Simulation summary

a-InGaZnO4 (cooling rate 270 K/ps), Zn atom (bonded to 4 O at 1.89 to 2.03 Å), non-defective cell, melt-quench realization 8 / DFT-r2SCAN (remark: such values missed their lab check; a learned potential made the glass) / ⁶⁷Zn quadrupolar coupling constant C_Q 19.1 MHz / electric-field-gradient (EFG) asymmetry η 0.35